Q: What does DFT (r2SCAN) give for an In atom (bonded to 5 O; to 6 O without the defect; 3.72 Å from the defect) at an O vacancy (charge +2; the missing O was bonded to 4 In; nearest metals In at 2.3 Å, In at 2.5 Å, In at 2.6 Å, In at 2.7 Å and Zn at 3.2 Å) in amorphous indium zinc oxide with an atomic In:Zn ratio of 5:1 (remark: such values missed their lab check, which had only other elements; a learned potential made the glass; the sign means little, as η is near 1)?
A: The ¹¹⁵In quadrupolar coupling constant C_Q is -166 MHz and the η (EFG) is 0.96.